cubic RhAl (Pm-3m, #221), freestanding 0.42-nm-thick (110)-oriented thin film, 2 atomic layers, 300 K, current along [001] / PBEsol on rescaled r²SCAN geometries (remark: not checked against measurements) / ballistic conductance per unit width G/W 4.75 G₀/nm / Sharvin conductance per unit area 0.875 ×10¹⁵ S/m² / conductance per unit cross section relative to bulk in the ballistic limit 1.81 / electrical conductivity normalized to the bulk value for the same constant relaxation time 1.20
cubic Au (Fm-3m, #225), freestanding 0.62-nm-thick (100)-oriented thin film, 3 atomic layers, 300 K, current along [011] / RPBE on rescaled r²SCAN geometries (remark: not checked against measurements) / ballistic conductance per unit width G/W 7.44 G₀/nm / Sharvin conductance per unit area 0.915 ×10¹⁵ S/m² / conductance per unit cross section relative to bulk in the ballistic limit 1.05 / electrical conductivity normalized to the bulk value for the same constant relaxation time 1.08
cubic Ir (Fm-3m, #225), freestanding 0.96-nm-thick (100)-oriented thin film, 5 atomic layers, 300 K, current along [011] / PBEsol on rescaled r²SCAN geometries (remark: not checked against measurements) / ballistic conductance per unit width G/W 21.0 G₀/nm / Sharvin conductance per unit area 1.70 ×10¹⁵ S/m² / conductance per unit cross section relative to bulk in the ballistic limit 0.832 / electrical conductivity normalized to the bulk value for the same constant relaxation time 0.703
cubic W (Im-3m, #229), freestanding 0.63-nm-thick (100)-oriented thin film, 4 atomic layers, 300 K, current along [001] / RPBE on rescaled r²SCAN geometries (remark: not checked against measurements; functionals differ widely on its moments) / ballistic-limit G/W (chemical potential shift Δμ = -0.2 eV) 8.81 G₀/nm / ballistic-limit G/W (chemical potential shift Δμ = -0.1 eV) 8.61 G₀/nm / ballistic-limit G/W (chemical potential shift Δμ = +0.1 eV) 8.60 G₀/nm / ballistic-limit G/W (chemical potential shift Δμ = +0.2 eV) 8.26 G₀/nm
TiSi2 (Fddd), free-standing 1.07 nm thick (001) film, with a the shortest axis and c the longest, 5 atomic layers, with 5.1 F atoms/nm² adsorbed in an ordered layer on the top face, 300 K, current along [100] / PBEsol on rescaled r²SCAN geometries (remark: not checked against measurements) / ballistic-limit G/W (chemical potential shift Δμ = -0.2 eV) 6.86 G₀/nm / ballistic-limit G/W (chemical potential shift Δμ = -0.1 eV) 5.81 G₀/nm / ballistic-limit G/W (chemical potential shift Δμ = +0.1 eV) 5.70 G₀/nm / ballistic-limit G/W (chemical potential shift Δμ = +0.2 eV) 6.79 G₀/nm
MoSi2 (I4/mmm), free-standing 1.13 nm thick (110) film, 5 atomic layers, with 5.6 N atoms/nm² adsorbed in an ordered layer on the top face, 300 K, current along [1-1-1] / PBEsol on rescaled r²SCAN geometries (remark: not checked against measurements) / ballistic conductance per unit width G/W 4.24 G₀/nm / Sharvin conductance per unit area 0.291 ×10¹⁵ S/m² / conductance per unit cross section relative to bulk in the ballistic limit 1.87 / electrical conductivity normalized to the bulk value for the same constant relaxation time 0.979 / ballistic conductance normalized to the clean-film value in the same crystallographic direction 0.849
hexagonal Ru (P63/mmc, #194), freestanding 1.22-nm-thick (11-20)-oriented thin film, 9 atomic layers, 300 K, current along [1-100] / r2SCAN (remark: not checked against measurements; magnetic here, unlike the bulk, perhaps spuriously; functionals differ widely on its moments) / ballistic-limit G/W (chemical potential shift Δμ = -0.2 eV) 9.81 G₀/nm / ballistic-limit G/W (chemical potential shift Δμ = -0.1 eV) 10.5 G₀/nm / ballistic-limit G/W (chemical potential shift Δμ = +0.1 eV) 12.5 G₀/nm / ballistic-limit G/W (chemical potential shift Δμ = +0.2 eV) 12.7 G₀/nm
tetragonal TaP (I41md, #109), freestanding 0.43-nm-thick (112)-oriented thin film, 4 atomic layers, unlike faces with the top one Ta-terminated, 300 K, current along [11-1] / PBEsol on rescaled r²SCAN geometries (remark: not checked against measurements; very sensitive to the Fermi level) / ballistic conductance per unit width G/W 0.389 G₀/nm / Sharvin conductance per unit area 0.0698 ×10¹⁵ S/m² / conductance per unit cross section relative to bulk in the ballistic limit 2.23 / electrical conductivity normalized to the bulk value for the same constant relaxation time 1.83
cubic NiSi2 (Fm-3m, #225), freestanding 4.97-nm-thick (111)-oriented thin film, 48 atomic layers, both faces Si-terminated and cut 0.78 Å above the next Ni layer, 300 K, current along [10-1] / r2SCAN (remark: not checked against measurements) / ballistic-limit G/W (chemical potential shift Δμ = -0.2 eV) 27.0 G₀/nm / ballistic-limit G/W (chemical potential shift Δμ = -0.1 eV) 29.4 G₀/nm / ballistic-limit G/W (chemical potential shift Δμ = +0.1 eV) 31.4 G₀/nm / ballistic-limit G/W (chemical potential shift Δμ = +0.2 eV) 34.2 G₀/nm
cubic CoSi2 (Fm-3m, #225), freestanding 0.75-nm-thick (110)-oriented thin film, 4 atomic layers, with 5 H atoms/nm² adsorbed in an ordered layer on the top face, 300 K, current along [001] / RPBE on rescaled r²SCAN geometries (remark: not checked against measurements) / ballistic conductance per unit width G/W 4.80 G₀/nm / Sharvin conductance per unit area 0.489 ×10¹⁵ S/m² / conductance per unit cross section relative to bulk in the ballistic limit 0.621 / electrical conductivity normalized to the bulk value for the same constant relaxation time 0.242 / ballistic conductance normalized to the clean-film value in the same crystallographic direction 0.753
Rh (Fm-3m), free-standing 0.66 nm thick (111) film, 3 atomic layers, with 8 Cl atoms/nm² adsorbed in an ordered layer on the top face, 300 K, current along [1-21] / r2SCAN (remark: not checked against measurements; the adsorbed atoms are so close that they probably repel and overlap) / ballistic conductance per unit width G/W 13.8 G₀/nm / Sharvin conductance per unit area 1.63 ×10¹⁵ S/m² / conductance per unit cross section relative to bulk in the ballistic limit 0.705 / electrical conductivity normalized to the bulk value for the same constant relaxation time 0.477 / ballistic conductance normalized to the clean-film value in the same crystallographic direction 0.806
cubic Al3Sc (Pm-3m, #221), freestanding 0.72-nm-thick (110)-oriented thin film, 5 atomic layers, both faces Al-terminated, 300 K, current along [001] / r2SCAN (remark: not checked against measurements) / ballistic conductance per unit width G/W 7.37 G₀/nm / Sharvin conductance per unit area 0.791 ×10¹⁵ S/m² / conductance per unit cross section relative to bulk in the ballistic limit 1.36 / electrical conductivity normalized to the bulk value for the same constant relaxation time 1.00
orthorhombic RhSi (Pnma, #62), freestanding 0.31-nm-thick (010)-oriented thin film, 2 atomic layers, 300 K, current along [001] / RPBE on rescaled r²SCAN geometries (remark: not checked against measurements; very sensitive to the Fermi level) / ballistic-limit G/W (chemical potential shift Δμ = -0.2 eV) 3.89 G₀/nm / ballistic-limit G/W (chemical potential shift Δμ = -0.1 eV) 3.35 G₀/nm / ballistic-limit G/W (chemical potential shift Δμ = +0.1 eV) 2.05 G₀/nm / ballistic-limit G/W (chemical potential shift Δμ = +0.2 eV) 2.55 G₀/nm
cubic Ta (Im-3m, #229), freestanding 0.23-nm-thick (110)-oriented thin film, 1 atomic layer, 300 K, current along [1-1-1] / RPBE on rescaled r²SCAN geometries (remark: not checked against measurements) / ballistic conductance per unit width G/W 7.04 G₀/nm / Sharvin conductance per unit area 2.31 ×10¹⁵ S/m² / conductance per unit cross section relative to bulk in the ballistic limit 1.37 / electrical conductivity normalized to the bulk value for the same constant relaxation time 1.42
RuSi (Pm-3m), free-standing 0.44 nm thick (100) film, 3 atomic layers, both faces Si-terminated, 300 K, current along [010] / PBEsol on rescaled r²SCAN geometries (remark: not checked against measurements) / ballistic conductance per unit width G/W 5.19 G₀/nm / Sharvin conductance per unit area 0.922 ×10¹⁵ S/m² / conductance per unit cross section relative to bulk in the ballistic limit 2.03 / electrical conductivity normalized to the bulk value for the same constant relaxation time 1.22
cubic CoAl (Pm-3m, #221), freestanding 1-nm-thick (110)-oriented thin film, 5 atomic layers, 300 K, current along [1-10] / RPBE on rescaled PBEsol geometries (remark: not checked against measurements) / ballistic conductance per unit width G/W 6.03 G₀/nm / Sharvin conductance per unit area 0.460 ×10¹⁵ S/m² / conductance per unit cross section relative to bulk in the ballistic limit 1.10 / electrical conductivity normalized to the bulk value for the same constant relaxation time 0.848
MoP (P-6m2), free-standing 0.49 nm thick (11-20) film, 3 atomic layers, 300 K, current along [0001] / r2SCAN (remark: not checked against measurements) / ballistic conductance per unit width G/W 1.86 G₀/nm / Sharvin conductance per unit area 0.297 ×10¹⁵ S/m² / conductance per unit cross section relative to bulk in the ballistic limit 0.404 / electrical conductivity normalized to the bulk value for the same constant relaxation time 0.284
CoSi (P213), free-standing 1.31 nm thick (100) film, 24 atomic layers, both faces Co/Si-terminated and cut 0.87 Å above the next Co/Si layer, 300 K, current along the more conductive in-plane <100> axis / PBEsol + non-self-consistent spin-orbit coupling on rescaled r²SCAN geometries (remark: not checked against measurements; functionals differ widely on its moments) / ballistic conductance per unit width G/W 4.76 G₀/nm / Sharvin conductance per unit area 0.280 ×10¹⁵ S/m² / conductance per unit cross section relative to bulk in the ballistic limit 3.77 / electrical conductivity normalized to the bulk value for the same constant relaxation time 3.16
cubic Cu (Fm-3m, #225), freestanding 3.1-nm-thick (111)-oriented thin film, 15 atomic layers, with 9 H atoms/nm² adsorbed in an ordered layer on the top face, 300 K, current along [1-21] / r2SCAN (remark: not checked against measurements) / ballistic conductance per unit width G/W 36.0 G₀/nm / Sharvin conductance per unit area 0.901 ×10¹⁵ S/m² / conductance per unit cross section relative to bulk in the ballistic limit 0.799 / electrical conductivity normalized to the bulk value for the same constant relaxation time 0.602 / ballistic conductance normalized to the clean-film value in the same crystallographic direction 0.829
cubic Mo (Im-3m, #229), freestanding 1.1-nm-thick (100)-oriented thin film, 7 atomic layers, 300 K, current along [001] / r2SCAN (remark: not checked against measurements; magnetic here, unlike the bulk, perhaps spuriously; functionals differ widely on its moments) / ballistic conductance per unit width G/W 12.6 G₀/nm / Sharvin conductance per unit area 0.883 ×10¹⁵ S/m² / conductance per unit cross section relative to bulk in the ballistic limit 0.717 / electrical conductivity normalized to the bulk value for the same constant relaxation time 0.425 / percentage of ballistic conductance carried by majority-spin electrons 57 %
cubic NiAl (Pm-3m, #221), freestanding 0.72-nm-thick (100)-oriented thin film, 5 atomic layers, both faces Al-terminated, 300 K, current along [011] / r2SCAN (remark: not checked against measurements; a slightly lower magnetic state may exist) / ballistic-limit G/W (chemical potential shift Δμ = -0.2 eV) 9.12 G₀/nm / ballistic-limit G/W (chemical potential shift Δμ = -0.1 eV) 9.88 G₀/nm / ballistic-limit G/W (chemical potential shift Δμ = +0.1 eV) 12.2 G₀/nm / ballistic-limit G/W (chemical potential shift Δμ = +0.2 eV) 12.4 G₀/nm
RuAl (Pm-3m), free-standing 0.75 nm thick (100) film, 5 atomic layers, both faces Al-terminated, with 5.6 H atoms/nm² adsorbed in an ordered layer on the top face, 300 K, current along [010] / r2SCAN (remark: not checked against measurements) / ballistic-limit G/W (chemical potential shift Δμ = -0.2 eV) 6.71 G₀/nm / ballistic-limit G/W (chemical potential shift Δμ = -0.1 eV) 5.59 G₀/nm / ballistic-limit G/W (chemical potential shift Δμ = +0.1 eV) 4.36 G₀/nm / ballistic-limit G/W (chemical potential shift Δμ = +0.2 eV) 4.19 G₀/nm
cubic IrAl (Pm-3m, #221), freestanding 3.14-nm-thick (100)-oriented thin film, 21 atomic layers, both faces Al-terminated, 300 K, current along [011] / PBEsol on rescaled r²SCAN geometries (remark: not checked against measurements) / ballistic conductance per unit width G/W 15.1 G₀/nm / Sharvin conductance per unit area 0.373 ×10¹⁵ S/m² / conductance per unit cross section relative to bulk in the ballistic limit 1.16 / electrical conductivity normalized to the bulk value for the same constant relaxation time 0.961 / percentage of ballistic conductance carried by majority-spin electrons 55 %
tetragonal NbAs (I41md, #109), freestanding 1.13-nm-thick (112)-oriented thin film, 10 atomic layers, unlike faces with the top one Nb-terminated, 300 K, current along [11-1] / r2SCAN (remark: not checked against measurements; magnetic here, unlike the bulk, perhaps spuriously; functionals differ widely on its moments; very sensitive to the Fermi level) / ballistic conductance per unit width G/W 1.06 G₀/nm / Sharvin conductance per unit area 0.0725 ×10¹⁵ S/m² / conductance per unit cross section relative to bulk in the ballistic limit 2.44 / electrical conductivity normalized to the bulk value for the same constant relaxation time 1.22 / percentage of ballistic conductance carried by majority-spin electrons 94 %
hexagonal Os (P63/mmc, #194), freestanding 0.47-nm-thick (10-10)-oriented thin film, 4 atomic layers, both faces Os-terminated and cut 0.79 Å above the next layer, 300 K, current along [1-210] / r2SCAN (remark: not checked against measurements) / ballistic conductance per unit width G/W 8.68 G₀/nm / Sharvin conductance per unit area 1.42 ×10¹⁵ S/m² / conductance per unit cross section relative to bulk in the ballistic limit 1.21 / electrical conductivity normalized to the bulk value for the same constant relaxation time 0.841
cubic Al (Fm-3m, #225), freestanding 1.79-nm-thick (100)-oriented thin film, 9 atomic layers, 300 K, current along [011] / PBEsol on rescaled r²SCAN geometries (remark: not checked against measurements) / ballistic-limit G/W (chemical potential shift Δμ = -0.2 eV) 31.2 G₀/nm / ballistic-limit G/W (chemical potential shift Δμ = -0.1 eV) 31.7 G₀/nm / ballistic-limit G/W (chemical potential shift Δμ = +0.1 eV) 33.4 G₀/nm / ballistic-limit G/W (chemical potential shift Δμ = +0.2 eV) 34.0 G₀/nm
cubic PtAl (P213, #198), freestanding 0.73-nm-thick (100)-oriented thin film, 6 atomic layers, both faces Al/Pt-terminated and cut 0.92 Å above the next Al/Pt layer, 300 K, current along the less conductive in-plane <100> axis / RPBE on rescaled r²SCAN geometries (remark: not checked against measurements) / ballistic-limit G/W (chemical potential shift Δμ = -0.2 eV) 4.84 G₀/nm / ballistic-limit G/W (chemical potential shift Δμ = -0.1 eV) 4.76 G₀/nm / ballistic-limit G/W (chemical potential shift Δμ = +0.1 eV) 4.54 G₀/nm / ballistic-limit G/W (chemical potential shift Δμ = +0.2 eV) 4.25 G₀/nm
tetragonal Al3Ti (I4/mmm, #139), freestanding 1.93-nm-thick (001)-oriented thin film, D022 structure, 9 atomic layers, both faces Al-terminated, 300 K, current along [110] / RPBE on rescaled r²SCAN geometries (remark: not checked against measurements) / ballistic-limit G/W (chemical potential shift Δμ = -0.2 eV) 9.51 G₀/nm / ballistic-limit G/W (chemical potential shift Δμ = -0.1 eV) 8.82 G₀/nm / ballistic-limit G/W (chemical potential shift Δμ = +0.1 eV) 8.46 G₀/nm / ballistic-limit G/W (chemical potential shift Δμ = +0.2 eV) 9.07 G₀/nm
orthorhombic PtSi (Pnma, #62), freestanding 0.6-nm-thick (001)-oriented thin film, 8 atomic layers, both faces Si-terminated and cut 0.66 Å above the next Pt layer, 300 K, current along [010] / r2SCAN (remark: not checked against measurements) / ballistic-limit G/W (chemical potential shift Δμ = -0.2 eV) 7.49 G₀/nm / ballistic-limit G/W (chemical potential shift Δμ = -0.1 eV) 6.98 G₀/nm / ballistic-limit G/W (chemical potential shift Δμ = +0.1 eV) 6.70 G₀/nm / ballistic-limit G/W (chemical potential shift Δμ = +0.2 eV) 6.41 G₀/nm
hexagonal Co (P63/mmc, #194), freestanding 0.74-nm-thick (11-20)-oriented thin film, 6 atomic layers, 300 K, current along [0001] / RPBE on rescaled PBEsol geometries (remark: not checked against measurements) / ballistic-limit G/W (chemical potential shift Δμ = -0.2 eV) 9.15 G₀/nm / ballistic-limit G/W (chemical potential shift Δμ = -0.1 eV) 9.35 G₀/nm / ballistic-limit G/W (chemical potential shift Δμ = +0.1 eV) 10.0 G₀/nm / ballistic-limit G/W (chemical potential shift Δμ = +0.2 eV) 11.5 G₀/nm
tetragonal Mo2N (I41/amd, #141), freestanding 0.79-nm-thick (001)-oriented thin film, 12 atomic layers, 300 K, current along the less conductive in-plane <100> axis / PBEsol + non-self-consistent spin-orbit coupling on rescaled r²SCAN geometries (remark: not checked against measurements) / ballistic conductance per unit width G/W 3.72 G₀/nm / Sharvin conductance per unit area 0.366 ×10¹⁵ S/m² / conductance per unit cross section relative to bulk in the ballistic limit 0.389 / electrical conductivity normalized to the bulk value for the same constant relaxation time 0.262